Calculated properties

With DFT (LDA), we obtain for LiGeP in R3m a lowest zone-center optical phonon frequency (negative if imaginary) of 174.6 1/cm.